Calculated properties

Compound & Space group & Case & Method & Remark & Enthalpy of solution of the dopant at saturation [eV] \\
\hline
Ti16Ru15Cu & Fm-3m & dilute Cu solute & r2SCAN meta-GGA & with the Cu on Ti & 0.41 \\